Hf2Pt2GaBi(1 1 0) slab in I-42d, 8.9 Å film by DFT (PBEsol) -> vacuum work function 4.13 eV
MnFe2Co3(1 1 0) slab in P4/mmm, 8.0 Å film by hybrid DFT (HSE06) -> vacuum work function 4.33 eV
Sc2Co3Al, thin film exposing the (10-10) face, about 9 Å thick (on the ordered crystal's own axes) by HSE12s (remark: doubtful) -> vacuum work function 3.20 eV
SrPdSb(1 0 0) slab in I4_1md, 6.7 Å film by DFT-LDA -> vacuum work function 3.74 eV
RhZnSb(1 1 0) slab in F-43m, 17.1 Å film by DFT (PBEsol) -> vacuum work function 4.63 eV
Sc2ZrIn(1 0 0) slab in I4/mmm, 8.8 Å film by DFT-LDA -> vacuum work function 3.67 eV
RbCuFCl2(1 0 0) slab in I4/mcm, 7.3 Å film by DFT (PBEsol) -> vacuum work function 6.27 eV
TaCrN(10-10) slab in P31m, 17.5 Å film by hybrid DFT (HSE06) (remark: doubtful: a missing or small moment may come from starting with too little spin, or none) -> vacuum work function 4.09 eV
ZrNb3Al2C2(11-20) slab in P3m1, 6.3 Å film by DFT (PBEsol) -> vacuum work function 3.41 eV
VPtGa(1 1 0) slab in I4mm, 3.9 Å film by HSEsol -> vacuum work function 4.70 eV
Ga6Sn in P4/nbm, (101) surface, 9.4 Å film by HSE03 -> vacuum work function 4.22 eV
Pd3Au4Cu(0 1 0) slab in C2/m, 6.0 Å film by HISS -> vacuum work function 5.37 eV
Mg3CuAl3Ge2(10-10) slab in P-62m, 5.8 Å film by DFT-LDA (remark: doubtful) -> vacuum work function 4.33 eV
Y3CuAl5, thin film exposing the (10-10) face, about 12 Å thick (on the ordered crystal's own axes) by rVV10 -> vacuum work function 3.54 eV
Hf3IrAl3Si2 in P-62m, (10-10) surface, 11.3 Å film by DFT (r2SCAN) -> vacuum work function 3.65 eV
Ni4CuAl3 in P4/mmm, (110) surface, 8.1 Å film by DFT-LDA -> vacuum work function 4.86 eV
Pd8Si2S in C2/m, (110) surface, 7.6 Å film by hybrid DFT (HSE06) (remark: doubtful: the cells may differ in a second way, such as a distortion that only some of them made, so their differences needn't come from the stated change) -> vacuum work function 5.00 eV
Ba3Sr2In4 in P-3m1, (10-11) surface, 13.8 Å film by DFT (PBEsol) -> vacuum work function 2.38 eV
RhPt5(1 1 0) slab in P4/mmm, 7.8 Å film by hybrid DFT (HSE06) -> vacuum work function 5.57 eV
WSnS2Se2 in Cm, sheet, 1 layer by DFT-LDA (remark: doubtful) -> vacuum work function 5.86 eV
Ru2PtNiAl4 in P4/mmm, (110) surface, 10.6 Å film by r2SCAN+rVV10 -> vacuum work function 4.98 eV
Pt3Ni5(1 1 0) slab in P4/mmm, 3.8 Å film by DFT (r2SCAN) -> vacuum work function 5.18 eV
Zr2PtGe(1 0 0) slab in P2_1/m, 10.2 Å film by DFT (PBEsol) -> vacuum work function 3.90 eV
ordered SrMg0.8Zn0.2(1 0 1) slab in P4/mmm, 11.9 Å film by DFT (PBEsol) -> vacuum work function 2.87 eV